First-principles data

DD-r2SCAN run on monoclinic ZrO2 (space group P21/c), C on O's site, in its lowest form at each charge (remark: not checked against measurements) finished: minimum eigenvalue of the elastic dipole tensor P(q = -2), electron chemical potential at the VBM (positive for a defect that expands the host) = 6.7 eV, intermediate principal value of the force dipole tensor (elastic dipole, positive for dilation of the crystal) in the -2 charge state, EF at the valence band top = 7.7 eV, largest principal value of the elastic dipole tensor in charge state -2 with the Fermi level at the VBM (positive for lattice expansion) = 17.1 eV
DD-r2SCAN run on bixbyite In2O3 (space group Ia-3), Si on In's site next to interstitial H, in its lowest form at each charge (remark: not checked against measurements) finished: minimum eigenvalue of the elastic dipole tensor P(q = +2), electron chemical potential at the VBM (positive for a defect that expands the host) = -8.6 eV, intermediate principal value of the force dipole tensor (elastic dipole, positive for dilation of the crystal) in the +2 charge state, EF at the valence band top = -6.3 eV, largest principal value of the elastic dipole tensor in charge state +2 with the Fermi level at the VBM (positive for lattice expansion) = -1.0 eV
r2SCAN meta-GGA run on rock-salt zirconium nitride (space group Fm-3m), O(N)-Va(N) associate, in the most stable geometry along its diffusion pathway (remark: a rival form or path lies close; not checked against measurements) finished: lowest principal value of the force dipole tensor (positive when it dilates the crystal) = 0.2 eV, intermediate eigenvalue of the elastic dipole tensor (positive for lattice expansion) = 0.7 eV, largest principal value of the elastic dipole tensor (positive for lattice expansion) = 0.9 eV
GGA-PBEsol run on alpha-alumina (space group R-3c), Ag(i), in the most stable geometry along its diffusion pathway (remark: a rival form or path lies close; not checked against measurements) finished: minimum eigenvalue of the elastic dipole tensor P(q = +1), electron chemical potential at the VBM (positive for a defect that expands the host) = 24.8 eV, intermediate principal value of the force dipole tensor (elastic dipole, positive for dilation of the crystal) in the +1 charge state, EF at the valence band top = 28.0 eV, largest principal value of the elastic dipole tensor in charge state +1 with the Fermi level at the VBM (positive for lattice expansion) = 45.9 eV